Relaxed structures from a DFT study of an As vacancy near the interface of Al2O3 on As-terminated GaAs(001)

They can include metastable forms and reference structures, such as a clean host or a free molecule. Learned potentials proposed many of the starting structures, and made any amorphous part.

A periodic cell (Al56As55Ga48H4O78, charge -3), relaxed in HSE06:
241
Lattice="11.3358 0 0 0 11.3358 0 -0.0883 -0.3394 31.3893" pbc="T T T"
As 9.567 3.49 0.219
As 3.622 3.595 0.273
As 1.144 6.6 0.292
As 7.522 7.377 0.329
As 0.844 0.435 0.387
H 0.074 5.545 0.522
As 10.303 10.073 0.562
As 4.832 10.196 0.738
As 6.532 0.627 0.925
Ga 8.539 5.376 1.499
Ga 2.71 5.337 1.728
Ga 11.166 2.572 1.753
Ga 5.357 2.737 1.777
Ga 0.028 8.12 1.843
Ga 5.871 8.228 1.908
Ga 2.729 11.067 1.914
Ga 8.551 10.991 2.099
As 7.039 4.027 3.06
As 4.22 6.799 3.104
As 1.326 3.923 3.216
As 9.827 6.757 3.179
As 4.104 1.22 3.307
As 1.414 9.543 3.293
As 9.91 1.19 3.359
As 7.116 9.597 3.48
Ga 5.624 5.386 4.58
Ga 11.252 5.359 4.635
Ga 8.387 2.631 4.651
Ga 2.842 8.134 4.687
Ga 11.315 11.015 4.72
Ga 5.581 11.099 4.719
Ga 2.704 2.591 4.756
Ga 8.518 8.118 4.789
As 1.346 1.118 6.147
As 7.019 1.183 6.093
As 4.2 4.013 6.074
As 9.827 3.993 6.094
As 7.004 6.747 6.112
As 1.363 6.752 6.072
As 4.188 9.627 6.097
As 9.902 9.611 6.14
Ga 5.601 2.594 7.537
Ga 11.24 2.551 7.545
Ga 5.614 8.221 7.538
Ga 8.451 11.074 7.537
Ga 2.776 5.386 7.556
Ga 8.427 5.373 7.58
Ga 11.306 8.177 7.552
Ga 2.774 11.034 7.57
As 4.2 1.152 8.935
As 7.043 9.634 8.934
As 9.831 1.17 8.978
As 1.339 3.962 8.952
As 7.006 3.975 8.987
As 4.182 6.824 8.953
As 9.865 6.786 8.965
As 1.347 9.611 8.959
Ga 2.769 2.552 10.394
Ga 11.244 5.344 10.445
Ga 5.616 5.441 10.416
Ga 2.748 8.207 10.422
Ga 8.433 8.199 10.416
Ga 11.24 11.026 10.382
Ga 5.641 11.083 10.37
Ga 8.449 2.618 10.473
As 4.184 9.681 11.735
As 1.333 1.116 11.762
As 7.053 1.135 11.822
As 4.183 4.008 11.788
As 1.327 6.78 11.829
As 9.834 9.628 11.805
As 9.754 4.101 11.941
As 7.042 6.793 11.858
Ga 11.177 2.511 13.143
Ga 5.675 2.643 13.196
Ga 5.647 8.337 13.171
Ga 2.827 11.102 13.211
Ga 2.736 5.357 13.287
Ga 11.165 8.137 13.278
Ga 8.369 10.961 13.317
Ga 8.492 5.71 13.71
As 1.421 9.558 14.46
As 9.909 1.041 14.627
As 4.236 1.26 14.556
As 1.265 3.836 14.588
As 4.294 6.798 14.583
As 7.024 3.917 14.781
As 7.095 9.44 14.756
Ga 10.073 7.161 15.259
Ga 5.633 11.056 15.833
Ga 2.779 8.146 15.951
Ga 0.007 10.827 15.994
Ga 8.521 2.416 16.136
Ga 2.74 2.51 16.078
Ga 11.115 5.108 16.134
Ga 5.52 5.321 16.181
As 9.646 9.326 16.841
As 1.944 5.962 17.149
As 3.657 10.188 17.135
As 1.795 0.552 17.436
As 7.121 6.74 17.435
As 7.044 0.89 17.534
As 3.724 4.286 17.53
As 10.087 3.471 17.655
H 6.034 1.993 17.86
Al 8.613 5.19 18.549
H 1.446 6.165 18.598
Al 10.114 9.669 19.175
Al 4.288 10.204 19.441
O 9.729 6.066 19.62
Al 6.435 7.282 19.635
O 5.325 0.237 20.05
O 10.975 8.234 19.956
O 5.117 8.685 19.985
O 8.554 10.116 20.004
Al 7.355 0.076 20.083
O 2.758 1.962 20.227
O 8.147 4.343 20.187
O 2.312 7.493 20.222
O 2.642 10.265 20.162
Al 1.517 0.519 20.256
Al 1.252 9.04 20.329
O 0.105 10.571 20.293
O 5.489 3.188 20.403
O 8.274 1.569 20.509
Al 4.465 1.73 20.523
O 5.154 6.205 20.471
O 0.297 1.904 20.568
O 0.373 4.588 20.578
Al 1.568 5.889 20.633
Al 4.007 7.523 20.681
O 7.762 7.721 20.732
Al 7.253 3.021 20.771
O 2.849 4.643 20.772
Al 9.892 4.703 20.815
Al 9.608 7.367 20.838
Al 1.554 3.23 20.863
Al 4.596 4.641 21.077
Al 10.004 1.614 21.19
Al 7.915 9.203 21.753
O 9.726 3.213 22.005
O 7.24 10.859 21.999
O 9.748 6.002 22.087
O 9.62 8.829 22.1
O 1.108 9.036 22.112
O 1.817 0.554 22.203
Al 10.946 10.047 22.231
O 4.428 1.64 22.306
O 10.161 0.326 22.389
O 1.376 6.34 22.397
O 3.82 7.686 22.421
O 7.024 2.878 22.557
O 1.504 3.396 22.827
O 4.837 4.453 22.818
Al 2.109 7.877 22.923
Al 3.424 0.339 22.961
O 6.723 8.492 23.143
O 4.149 10.191 23.055
Al 4.987 8.763 23.243
Al 8.596 3.028 23.343
Al 1.38 1.739 23.444
Al 5.454 2.596 23.383
Al 7.505 0.18 23.63
Al 1.35 5.031 23.564
Al 9.558 5.909 23.789
O 8.658 1.491 24.116
O 11.157 10.205 24.092
Al 10.047 0.323 24.334
O 6.033 0.885 24.313
O 8.547 4.472 24.327
O 2.756 1.109 24.439
O 8.789 7.338 24.429
O -0.002 1.642 24.461
Al 4.622 5.014 24.543
O 11.144 5.38 24.51
O 2.761 5.546 24.534
O 8.641 10.382 24.483
O 2.074 8.406 24.605
Al 6.784 7.634 24.78
O 5.037 3.295 24.926
O 4.968 8.197 24.922
O 6.333 5.897 24.986
Al 9.158 8.871 25.253
Al 0.787 9.455 25.294
Al 3.496 8.967 25.73
Al 7.562 4.867 25.794
Al 5.614 0.336 25.943
O 4.254 10.559 25.954
Al 2.855 0.5 26.118
Al -0.011 1.907 26.198
O 7.633 8.485 26.227
O 10.75 8.732 26.245
Al 10.865 5.034 26.274
Al 2.717 6.002 26.311
O 1.91 10.297 26.286
O 4.148 5.015 26.421
O 10.315 0.488 26.481
O 10.688 3.404 26.646
O 9.076 5.564 26.605
Al 4.782 3.379 26.695
O 4.453 1.495 26.784
O 1.661 1.767 26.81
O 6.969 0.037 26.904
O 6.604 3.85 26.95
O 1.102 5.598 26.922
O 3.159 7.654 26.912
Al 7.776 8.384 27.954
Al 11.147 8.727 28.049
Al 10.311 0.364 28.243
O 3.902 3.173 28.38
Al 8.89 5.582 28.376
Al 1.562 2.289 28.538
O 7.502 6.72 28.492
Al 6.934 0.119 28.612
O 1.032 7.612 28.63
O 9.452 8.634 28.595
O 0.209 10.387 28.64
Al 4.444 1.406 28.688
Al 6.82 3.564 28.724
Al 2.952 7.697 28.706
O 11.102 1.838 28.81
Al 1.038 5.715 28.84
O 8.495 3.977 28.922
O 10.554 5.427 28.864
O 5.129 -0.24 28.989
O 6.256 1.91 28.955
O 2.902 5.887 29.02
O 8.794 0.028 29.09
O 2.638 0.925 29.07
O 1.094 3.869 29.171
O 7.137 9.522 29.174
O 4.844 7.793 29.268
O 2.925 9.423 29.349
Al 10.554 3.574 29.413
O 5.697 4.885 29.394
Al 3.93 4.495 29.592
Al 1.75 10.759 29.567
Al 6.146 6.593 29.723
Al 4.731 9.547 29.727
Al 8.815 9.745 29.925
H 6.822 0.449 30.858

A periodic cell (Al56As55Ga48H4O78, charge -2, net moment 1 μB), relaxed in HSE06:
241
Lattice="11.3358 0 0 0 11.3358 0 -0.0883 -0.3394 31.3893" pbc="T T T"
As 9.625 3.494 0.047
As 3.627 3.554 0.261
As 1.116 6.542 0.256
As 7.54 7.348 0.308
As 0.859 0.412 0.376
H 0.049 5.488 0.503
As 10.323 10.051 0.554
As 4.85 10.173 0.74
As 6.549 0.6 0.918
Ga 8.574 5.313 1.407
Ga 11.156 2.56 1.647
Ga 2.704 5.301 1.699
Ga 5.372 2.705 1.759
Ga 0.035 8.086 1.808
Ga 5.89 8.195 1.889
Ga 2.743 11.039 1.896
Ga 8.567 10.964 2.087
As 7.066 4 3.011
As 9.833 6.709 3.126
As 4.228 6.766 3.067
As 1.316 3.884 3.169
As 4.116 1.192 3.285
As 9.93 1.186 3.307
As 1.427 9.506 3.26
As 7.134 9.564 3.461
Ga 5.643 5.352 4.53
Ga 8.401 2.601 4.607
Ga 11.26 5.328 4.587
Ga 2.707 2.567 4.711
Ga 2.856 8.101 4.651
Ga 8.542 8.071 4.743
Ga -0.007 10.995 4.666
Ga 5.594 11.067 4.687
As 4.215 3.978 6.028
As 1.376 6.716 6.031
As 1.361 1.086 6.107
As 7.036 1.149 6.055
As 9.839 3.964 6.055
As 7.022 6.711 6.071
As 4.202 9.594 6.064
As 9.927 9.571 6.089
Ga 11.254 2.522 7.492
Ga 5.611 2.556 7.489
Ga 2.79 5.349 7.503
Ga 8.441 5.338 7.536
Ga 0 8.149 7.51
Ga 5.636 8.187 7.489
Ga 2.791 11.005 7.53
Ga 8.466 11.02 7.475
As 4.217 1.116 8.906
As 9.854 1.111 8.906
As 1.358 3.925 8.908
As 7.018 3.936 8.941
As 4.199 6.788 8.897
As 9.886 6.756 8.921
As 1.381 9.576 8.933
As 7.059 9.598 8.899
Ga 5.657 11.044 10.337
Ga 11.264 11.001 10.328
Ga 2.783 2.519 10.354
Ga 8.452 2.527 10.371
Ga 11.277 5.324 10.385
Ga 5.611 5.396 10.352
Ga 2.801 8.175 10.382
Ga 8.464 8.168 10.366
As 1.36 1.071 11.73
As 4.24 9.629 11.736
As 7.063 1.105 11.789
As 4.192 3.978 11.754
As 9.799 3.969 11.816
As 1.365 6.757 11.778
As 7.035 6.761 11.785
As 9.841 9.626 11.757
Ga 11.224 2.46 13.127
Ga 5.663 2.595 13.16
Ga 11.219 8.175 13.185
Ga 5.715 8.297 13.194
Ga 2.847 11.052 13.175
Ga 2.765 5.343 13.253
Ga 8.387 10.95 13.285
Ga 8.4 5.417 13.397
As 4.244 1.212 14.532
As 1.416 9.555 14.464
As 9.901 1.041 14.626
As 1.301 3.811 14.56
As 4.316 6.795 14.566
Ga 10.08 6.657 14.685
As 6.99 3.88 14.755
As 7.17 9.442 14.78
Ga 5.662 11.05 15.843
Ga 2.798 8.145 15.928
Ga 0.072 10.925 15.985
Ga 8.521 2.438 16.137
Ga 2.789 2.507 16.056
Ga 11.155 5.047 16.152
Ga 5.54 5.348 16.183
As 9.947 9.256 16.959
As 1.947 5.993 17.109
As 3.677 10.183 17.147
As 1.845 0.582 17.443
As 7.032 0.932 17.542
As 3.726 4.307 17.51
As 7.128 6.764 17.468
As 10.071 3.489 17.68
H 6.011 2.032 17.827
H 1.517 6.267 18.547
Al 8.621 5.227 18.596
Al 10.085 9.789 19.297
Al 4.261 10.226 19.473
O 9.729 6.104 19.677
Al 6.42 7.309 19.672
O 10.939 8.305 19.983
O 5.085 8.707 20.015
O 8.495 10.158 20.03
O 5.311 0.264 20.073
Al 7.313 0.12 20.154
O 8.147 4.377 20.222
O 2.607 10.296 20.189
Al 1.497 0.561 20.33
O 2.74 1.988 20.265
O 2.266 7.503 20.27
O 5.477 3.214 20.424
Al 1.219 9.073 20.389
O 0.08 10.634 20.368
O 8.262 1.604 20.535
O 5.133 6.231 20.492
Al 4.449 1.758 20.556
O 0.278 1.949 20.592
O 0.36 4.625 20.622
Al 1.552 5.91 20.745
Al 3.976 7.541 20.713
Al 7.243 3.056 20.802
O 2.837 4.671 20.816
O 7.75 7.756 20.769
Al 1.538 3.26 20.917
Al 9.881 4.749 20.883
Al 9.597 7.412 20.89
Al 4.587 4.666 21.11
Al 9.993 1.657 21.237
Al 7.886 9.232 21.809
O 9.71 3.253 22.046
O 7.231 10.901 22.045
O 9.606 8.897 22.135
O 9.752 6.047 22.154
O 1.077 9.064 22.166
O 1.774 0.602 22.253
O 4.407 1.66 22.333
Al 10.935 10.118 22.321
O 10.155 0.401 22.464
O 1.34 6.365 22.486
O 3.792 7.71 22.451
O 7.013 2.88 22.582
O 4.84 4.474 22.839
O 1.481 3.429 22.875
Al 3.39 0.37 22.994
Al 2.088 7.909 22.981
O 4.119 10.22 23.038
O 6.7 8.529 23.165
Al 4.96 8.799 23.266
Al 5.445 2.599 23.412
Al 8.577 3.047 23.379
Al 1.341 1.779 23.523
Al 7.519 0.212 23.679
Al 1.319 5.048 23.658
Al 9.548 5.917 23.865
O 8.643 1.533 24.194
O 11.193 10.311 24.154
O 6.03 0.906 24.339
O 8.506 4.49 24.346
O 8.766 7.368 24.449
Al 10.048 0.395 24.469
O 2.733 1.125 24.474
O 8.656 10.413 24.528
O -0.029 1.777 24.578
Al 4.608 5.028 24.562
O 11.11 5.349 24.624
O 2.766 5.573 24.565
O 2.064 8.452 24.652
Al 6.76 7.656 24.799
O 4.991 3.302 24.939
O 4.953 8.23 24.939
O 6.298 5.921 24.996
Al 9.133 8.887 25.291
Al 0.785 9.505 25.35
Al 7.512 4.879 25.805
Al 3.494 8.993 25.771
Al 5.619 0.351 25.97
O 4.252 10.585 25.964
Al 2.858 0.529 26.154
O 7.602 8.512 26.243
Al -0.011 1.968 26.344
Al 2.739 6.022 26.342
O 10.739 8.747 26.262
Al 10.837 5.094 26.445
O 1.911 10.332 26.351
O 10.31 0.517 26.498
O 4.154 5.024 26.455
O 9.007 5.59 26.59
Al 4.752 3.378 26.708
O 4.465 1.507 26.813
O 1.702 1.84 26.816
O 6.981 0.048 26.922
O 10.648 3.447 26.948
O 6.571 3.839 26.949
O 1.143 5.606 26.939
O 3.176 7.671 26.94
Al 7.743 8.404 27.967
Al 11.134 8.695 28.073
Al 10.338 0.321 28.262
O 3.813 3.155 28.402
Al 8.846 5.637 28.363
O 7.452 6.741 28.481
Al 6.946 0.126 28.632
Al 1.693 2.331 28.558
O 1.048 7.619 28.65
O 9.431 8.612 28.601
O 0.208 10.346 28.649
Al 4.456 1.397 28.716
Al 6.817 3.572 28.72
O 10.559 5.496 28.66
Al 2.968 7.706 28.73
O 11.204 1.769 28.756
O 8.486 4.015 28.87
Al 1.058 5.735 28.869
O 5.147 -0.239 28.998
O 6.25 1.925 28.971
O 8.811 0.016 29.099
O 2.67 0.895 29.066
Al 10.56 3.542 29.077
O 1.085 3.89 29.124
O 2.919 5.899 29.051
O 7.132 9.533 29.198
O 4.847 7.798 29.278
O 5.681 4.874 29.387
O 2.94 9.426 29.363
Al 3.921 4.492 29.61
Al 1.754 10.749 29.558
Al 6.125 6.586 29.729
Al 4.746 9.55 29.738
Al 8.815 9.731 29.941
H 6.841 0.425 30.851

A periodic cell (Al56As56Ga48H4O78), relaxed in r2SCAN:
242
Lattice="11.3358 0 0 0 11.3358 0 -0.0883 -0.3394 31.3893" pbc="T T T"
As 9.625 3.466 0.057
As 3.635 3.53 0.271
As 1.127 6.536 0.28
As 7.532 7.301 0.317
As 0.872 0.401 0.385
H 0.059 5.48 0.516
As 10.324 10.021 0.556
As 4.856 10.149 0.736
As 6.564 0.586 0.925
Ga 8.574 5.277 1.409
Ga 11.163 2.518 1.636
Ga 2.705 5.271 1.704
Ga 5.379 2.676 1.76
Ga 0.039 8.064 1.825
Ga 5.895 8.174 1.886
Ga 2.759 11.014 1.892
Ga 8.577 10.937 2.088
As 7.075 3.964 3.017
As 4.239 6.733 3.066
As 9.842 6.673 3.133
As 1.321 3.846 3.168
As 4.128 1.16 3.292
As 9.941 1.154 3.308
As 1.445 9.48 3.261
As 7.147 9.532 3.461
Ga 5.655 5.319 4.513
Ga 8.414 2.563 4.593
Ga 11.276 5.29 4.576
Ga 2.87 8.064 4.635
Ga 0.009 10.963 4.648
Ga 2.718 2.535 4.697
Ga 8.552 8.035 4.73
Ga 5.61 11.031 4.676
As 7.058 1.107 6.046
As 4.235 3.938 6.015
As 9.861 3.916 6.045
As 1.4 6.674 6.025
As 1.382 1.044 6.095
As 7.036 6.671 6.061
As 9.95 9.53 6.07
As 4.221 9.551 6.052
Ga 8.492 10.973 7.437
Ga 5.628 2.511 7.456
Ga 11.275 2.47 7.461
Ga 2.82 5.305 7.476
Ga 8.463 5.293 7.495
Ga 0.026 8.113 7.475
Ga 5.651 8.141 7.459
Ga 2.813 10.962 7.497
As 9.888 1.043 8.885
As 4.242 1.067 8.881
As 1.387 3.869 8.873
As 7.051 3.883 8.907
As 4.233 6.738 8.889
As 9.905 6.716 8.881
As 1.411 9.529 8.911
As 7.081 9.554 8.864
Ga 2.806 2.463 10.308
Ga 8.47 2.451 10.304
Ga -0.026 5.284 10.299
Ga 5.656 5.332 10.306
Ga 2.829 8.13 10.342
Ga 8.485 8.127 10.3
Ga -0.029 10.946 10.302
Ga 5.683 10.99 10.284
As 1.4 1.011 11.711
As 7.092 1.042 11.749
As 4.232 3.921 11.695
As 9.864 3.883 11.716
As 1.396 6.68 11.724
As 9.879 9.534 11.73
As 4.285 9.571 11.7
As 7.09 6.712 11.756
Ga 11.278 2.433 13.075
Ga 5.677 2.534 13.089
Ga 11.285 8.082 13.118
Ga 5.684 8.169 13.143
Ga 2.868 10.957 13.133
Ga 2.827 5.293 13.173
Ga 8.485 5.28 13.215
Ga 8.487 10.934 13.194
As 4.256 1.17 14.481
As 1.395 3.774 14.478
As 1.436 9.463 14.455
As 9.943 1.018 14.563
As 9.914 6.69 14.629
As 4.243 6.799 14.557
As 7.008 3.889 14.655
As 7.054 9.541 14.656
Ga 0.151 5.266 15.926
Ga 0.134 10.94 15.891
Ga 5.606 11.093 15.915
Ga 8.421 2.328 15.959
Ga 2.831 2.49 16.018
Ga 5.433 5.278 16.043
Ga 2.685 8.021 16.056
Ga 8.57 8.201 16.107
As 9.876 3.867 17.193
As 10.466 9.209 17.187
As 3.678 10.142 17.167
As 1.866 0.589 17.386
As 7.06 0.961 17.519
As 3.708 4.306 17.492
As 1.868 6.085 17.521
As 6.995 6.741 17.5
H 6.046 2.083 17.751
H 10.693 3.011 18.136
Al 8.6 5.331 18.658
Al 10.073 9.831 19.412
Al 4.253 10.299 19.506
O 9.708 6.16 19.718
Al 6.39 7.451 19.739
O 8.453 10.181 20.035
O 5.341 0.331 20.072
O 8.202 4.334 20.14
O 10.92 8.336 20.111
O 5.091 8.783 20.055
O 2.279 7.61 20.231
O 2.601 10.387 20.202
Al 7.293 0.13 20.291
O 2.72 2.024 20.251
Al 1.481 0.607 20.392
O 5.479 3.276 20.412
Al 1.22 9.125 20.416
O 0.078 10.682 20.387
Al 1.522 5.966 20.5
O 5.132 6.296 20.454
O 8.252 1.625 20.551
Al 4.438 1.824 20.555
O 0.239 1.993 20.557
O 0.322 4.636 20.557
O 2.821 4.72 20.749
Al 3.957 7.598 20.732
Al 7.235 3.084 20.815
O 7.741 7.792 20.817
Al 1.528 3.313 20.916
Al 9.888 4.788 20.939
Al 9.597 7.455 20.976
Al 4.564 4.728 21.1
Al 9.985 1.681 21.283
Al 7.852 9.231 21.934
O 9.691 3.289 22.07
O 7.227 10.925 22.104
O 9.704 6.069 22.19
O 9.582 8.937 22.208
O 1.091 9.123 22.197
O 1.753 0.662 22.268
O 4.393 1.712 22.326
O 1.308 6.384 22.361
Al 10.936 10.144 22.395
O 10.146 0.426 22.49
O 3.772 7.729 22.466
O 7.005 2.929 22.59
O 1.464 3.466 22.842
O 4.823 4.543 22.823
Al 3.383 0.41 22.997
Al 2.05 7.891 22.982
O 4.151 10.275 22.957
O 6.661 8.548 23.204
Al 4.915 8.831 23.297
Al 5.433 2.627 23.427
Al 8.564 3.082 23.42
Al 1.336 1.835 23.558
Al 1.293 5.11 23.586
Al 7.509 0.245 23.747
Al 9.513 5.956 23.909
O 8.634 1.566 24.227
O 11.197 10.361 24.199
O 6.01 0.958 24.353
O 8.481 4.525 24.378
Al 10.044 0.431 24.541
O 2.734 1.156 24.481
O 2.724 5.645 24.525
O 8.728 7.408 24.471
O -0.04 1.831 24.602
Al 4.572 5.075 24.556
O 11.099 5.397 24.602
O 8.643 10.434 24.565
O 2.035 8.457 24.659
O 4.941 3.343 24.93
Al 6.709 7.684 24.851
O 6.267 5.948 25.022
O 4.905 8.257 24.964
Al 9.099 8.907 25.347
Al 0.769 9.511 25.38
Al 7.485 4.913 25.843
Al 3.452 9.029 25.812
O 4.248 10.616 25.945
Al 5.609 0.388 25.99
Al 2.853 0.559 26.165
Al 2.689 6.068 26.319
O 7.556 8.539 26.28
O 10.716 8.761 26.287
Al -0.019 2.008 26.383
O 4.093 5.053 26.443
Al 10.823 5.127 26.425
O 1.919 10.339 26.366
O 10.298 0.54 26.498
O 9 5.636 26.608
Al 4.706 3.412 26.708
O 4.454 1.539 26.826
O 1.705 1.873 26.813
O 6.986 0.084 26.926
O 10.621 3.491 26.945
O 1.108 5.647 26.949
O 6.53 3.859 26.958
O 3.142 7.694 26.961
Al 7.707 8.408 28.005
Al 11.111 8.699 28.105
Al 10.328 0.337 28.269
O 3.746 3.169 28.413
Al 8.841 5.659 28.392
O 7.423 6.738 28.495
Al 6.938 0.152 28.643
Al 1.729 2.376 28.557
O 9.403 8.619 28.621
Al 4.44 1.41 28.736
O 11.2 1.795 28.721
Al 6.802 3.583 28.729
O 10.543 5.515 28.728
O 1.031 7.634 28.686
O 0.195 10.36 28.652
Al 2.956 7.714 28.755
O 8.475 4.022 28.868
Al 1.037 5.754 28.897
O 5.136 -0.229 28.987
O 6.229 1.942 28.988
O 8.802 0.03 29.109
O 2.659 0.901 29.063
Al 10.548 3.558 29.089
O 1.072 3.911 29.138
O 2.901 5.912 29.084
O 7.106 9.549 29.232
O 4.845 7.8 29.279
O 5.65 4.869 29.39
O 2.942 9.439 29.368
Al 3.891 4.5 29.632
Al 1.75 10.756 29.555
Al 6.101 6.574 29.742
Al 4.758 9.556 29.731
Al 8.801 9.75 29.959
H 6.857 0.412 30.857
